With RPBE, we obtain for wurtzite ZnS in P63mc an energy of formation of -0.78 eV/atom. In the lab, ZnS (zinc blende, F-43m) shows a formation enthalpy of -49.2 kcal/mol (298 K).